When CuPbSrO2F2 (Cmcm) is calculated with SevenNet-0 (machine-learned potential), the bulk modulus B is 82 GPa.

When PbHfO4 (Cmmm) is calculated with PBEsol, the bulk modulus B is 177 GPa.